Calculated properties

Task: estimate the r2SCAN+rVV10 result for triclinic C$_{10}$H$_{10}$F$_6$O in P-1.
Answer: electron effective mass m* 6.80 m_e

Task: estimate the r2SCAN+U result for rhombohedral Cr2 Ge1 O6 Zn1 in R3.
Answer: electron effective mass m* 2.00 m_e

Task: estimate the r2SCAN+rVV10 result for triclinic C$_6$H$_{20}$Br$_2$N$_2$O$_2$ in P-1.
Answer: electron effective mass m* 0.95 m_e

Task: estimate the r2SCAN result for MgBeGeO4 in I-4.
Answer: electron effective mass m* 0.43 m_e